Computed values

Calculations on Mn2F7 (No. 12) with r2SCAN+U yield an electron band mass of 2.20 m0.

With r²SCAN, we obtain for Cu6OF11 (No. 1) an electron band mass of 6.40 m0.

Calculations on Y2Ge2O7 (No. 2) with r²SCAN yield an electron band mass of 0.50 m0.

With r²SCAN, we obtain for LaY7O12 (I212121) an electron band mass of 0.62 m0.

Calculations on La2OSBr2 (No. 26) with r2SCAN+rVV10 yield an electron band mass of 1.10 m0.

Calculations on Lu2CAt2 (No. 164) with r2SCAN+rVV10 yield an electron band mass of 0.47 m0.

Calculations on La7TcBr12 (No. 148) with r2SCAN+rVV10 yield an electron band mass of 0.66 m0.

With r2SCAN+rVV10, we obtain for K2PbCl8 (C2/m) an electron band mass of 3.60 m0.

With r²SCAN, we obtain for CaPt(BO3)2 (R-3) an electron band mass of 2.70 m0.

Calculations on Cu3NbSe3S (No. 160) with r²SCAN yield an electron band mass of 1.20 m0.

With r²SCAN, we obtain for CsRb2K(TeO3)2 (No. 150) an electron band mass of 1.20 m0.

With r2SCAN+U, we obtain for Rb2CoAuO4 (No. 38) an electron band mass of 9.30 m0.